Simulation summary

LDA gives Ga₇NP₃Bi₃ (R3m, rhombohedral) a N(E) within ~0.4 eV of E_F of 0.197 states/eV per atom.

HSE06 predicts that SnAg₂Ca (P4/mmm, tetragonal) (remark: without LO-TO splitting) has a highest optical phonon frequency at Γ of 200 cm-1.

HSE06 predicts that Ga₆InP₇ (Imm2, orthorhombic) (ε_biax = +0.8% in the (001) plane) has a calculated band gap of 2.11 eV.

SCAN gives BaAs₂Te₄ (R3̄m, rhombohedral) (remark: doubtful: it includes the strain energy of another functional's geometry) a formation energy of -0.41 eV atom⁻¹.

r2SCAN+rVV10 predicts that ReMo₂SSe₅ (Cm, monoclinic) (ε_biax = -1.6% in the (001) plane) has a cell volume per atom of 19.6 Å³ per atom.

rMS-RPBEl predicts that Ga₂ZnAgBa (I4̄m2, tetragonal) has a formation energy of -0.33 eV atom⁻¹.

MS1 gives Al₂Ga₂In₃P₇ (R3m, rhombohedral) (remark: doubtful: it includes the strain energy of another functional's geometry) a formation energy of -0.41 eV atom⁻¹.

LDA predicts that BeMg₃Se₄ (P4̄3m, cubic) has a signed birefringence (n_ε − n_ω) of 0.000.